compound	space group	case	method	result	expt.
OsTbSi2	Cmcm, #63	spin polarisation off	DFT (PBE)	shear modulus 68 GPa; Young's modulus 174 GPa	-
Na2SiO3	Cmc2_1, #36	-	DFT (PBE)	density 2.54 g/cm³; energy above competing phases -53 meV/atom; cohesive energy 5.02 eV/atom	density 2.61 g/cm³ (298 K)